{"compound": "hafnium disulfide", "system": "ultrathin sheet", "method": "HSE06 hybrid DFT", "ionization energy [eV]": 6.84}
{"compound": "ordered Hf₀.₅Zr₀.₅S₂", "system": "ultrathin sheet, uniaxial strain of +1.6% parallel to the shortest primitive vector", "method": "DFT-LDA", "ionization energy [eV]": 6.51}